DFT results

* reaction cyclo[C(CH2CH3)CH2CHCHCHCH]* → PhEt* + H* on Ru(0001), PhEt: ethylbenzene: harmonic transition-state theory on r2SCAN+rVV10//rev-vdW-DF2 (remark: the same calculation in rev-vdW-DF2 missed its lab check on barriers) log10 of the forward rate constant in s⁻¹ (200 °C) 9.3, log10 of the forward rate constant in s⁻¹ (300 °C) 10.1, log10 of the forward rate constant in s⁻¹ (400 °C) 10.7, log10 of the backward rate constant in s⁻¹ (300 °C, per site at unit coverages) 2.1
* BHF(a) → BF(a) + H(a) on the Mo(111) facet: harmonic transition-state theory on optB88-vdW//rev-vdW-DF2 (remark: the same calculation in rev-vdW-DF2 missed its lab check on barriers) log10 of the forward rate constant in s⁻¹ (200 °C) 11.9, log10 of the forward rate constant in s⁻¹ (300 °C) 12.1, log10 of the forward rate constant in s⁻¹ (400 °C) 12.3, log10 of the backward rate constant in s⁻¹ (300 °C, per site at unit coverages) 9.0
* the reaction Cu(hfac)(cod)* + H* → Cu(cod)* + Hhfac* on Cu(111), Hhfac: hexafluoroacetylacetone (enol), cod: 1,5-cyclooctadiene, hfac: hexafluoroacetylacetonate: harmonic transition-state theory on RPBE//rev-vdW-DF2 (remark: DFT didn't follow the whole path) log10 of the forward rate constant in s⁻¹ (200 °C, per site at unit coverages) 4.6, log10 of the forward rate constant in s⁻¹ (300 °C, per site at unit coverages) 6.3, log10 of the forward rate constant in s⁻¹ (400 °C, per site at unit coverages) 7.5
* surface reaction hfac(ads) → CF3C(O)CC(CF3)O(ads) + H(ads) on Rh(111), hfac: hexafluoroacetylacetonate: harmonic transition-state theory on r2SCAN+rVV10//rev-vdW-DF2 (remark: the same calculation in rev-vdW-DF2 missed its lab check on barriers; the slab's lower magnetic state isn't used) log10 of the forward rate constant in s⁻¹ (200 °C) 5.3, log10 of the forward rate constant in s⁻¹ (300 °C) 6.8, log10 of the forward rate constant in s⁻¹ (400 °C) 7.8, log10 of the backward rate constant in s⁻¹ (300 °C, per site at unit coverages) 7.5
* SiH2F2(a) → SiHF2(a) + H(a) on the Ir(211) facet: harmonic transition-state theory on r2SCAN+rVV10//rev-vdW-DF2 (remark: the same calculation in rev-vdW-DF2 missed its lab check on barriers; it probably has a faster way to split; the saddle is mainly another motion than the bond's breaking) log10 of the forward rate constant in s⁻¹ (200 °C) 11.7, log10 of the forward rate constant in s⁻¹ (300 °C) 11.8, log10 of the forward rate constant in s⁻¹ (400 °C) 11.9, log10 of the backward rate constant in s⁻¹ (300 °C, per site at unit coverages) -6.1, log10 of the reaction probability per collision from the gas (300 °C) -0.2